{"formula": "WMoS4", "case": "sheet, -1% biaxial strain in its plane", "xc": "DFT-PBE", "electron affinity [eV]": 4.00}
{"formula": "GeSb2Se4", "case": "sheet, -2% uniaxial strain in its plane, at right angles to a shortest lattice vector", "xc": "DFT-r2SCAN", "remark": "doubtful", "electron affinity [eV]": 4.56}
{"formula": "thallium(I) oxide (Tl2O)", "case": "sheet, -3% biaxial strain in its plane", "xc": "DFT-PBEsol", "electron affinity [eV]": 4.37}
{"formula": "SeTeW", "case": "sheet", "xc": "DFT-PBEsol", "remark": "doubtful", "electron affinity [eV]": 3.23}
{"formula": "PdPtS2Se2", "case": "sheet, +0.5% uniaxial strain along a shortest lattice vector", "xc": "PBEsol+SOC", "remark": "doubtful", "electron affinity [eV]": 4.49}
{"formula": "HfS4Sn", "case": "sheet, on the lattice of TiSnS4", "xc": "DFT-HSE06", "electron affinity [eV]": 5.98}
{"formula": "Bi4GeSnTe8", "case": "sheet, +2% uniaxial strain in its plane, at right angles to a shortest lattice vector", "xc": "HSEsol", "remark": "doubtful", "electron affinity [eV]": 5.12}
{"formula": "Al6SSe5", "case": "sheet, +2% biaxial strain in its plane", "xc": "DFT-PBEsol", "electron affinity [eV]": 3.99}
{"formula": "MoSe3TeW", "case": "sheet", "xc": "HSE03", "remark": "doubtful", "electron affinity [eV]": 3.88}
{"formula": "Ge3Se4Sn", "case": "sheet", "xc": "DFT-PBE", "remark": "doubtful", "electron affinity [eV]": 3.34}
{"formula": "Sb2SeTe2", "case": "sheet, -0.5% uniaxial strain along a shortest lattice vector", "xc": "DFT-PBEsol", "remark": "doubtful", "electron affinity [eV]": 4.64}
{"formula": "GeSSe", "case": "sheet", "xc": "r2SCAN+rVV10", "electron affinity [eV]": 5.66}
{"formula": "cobalt(II) chloride (CoCl2)", "case": "sheet, +4% uniaxial strain along a shortest lattice vector, other dimensions held", "xc": "DFT-PBE", "electron affinity [eV]": 5.92}
{"formula": "ZrSnS4", "case": "sheet, on the lattice of TiSnS4", "xc": "RPBE", "electron affinity [eV]": 6.07}
{"formula": "MoS4Se2W2", "case": "sheet, +2% biaxial strain in its plane", "xc": "DFT-PBEsol", "remark": "doubtful", "electron affinity [eV]": 4.37}
{"formula": "MoSeTe", "case": "sheet, +1.2% biaxial strain in its plane", "xc": "DFT-PBEsol", "remark": "doubtful", "electron affinity [eV]": 4.29}